When NaNbTe2 (#187) is calculated with r²SCAN+rVV10, the ΔE vs. competing phases is 17 meV/atom.
When BaSb2O4 (#12) is calculated with r²SCAN, the ΔE vs. competing phases is -5 meV/atom.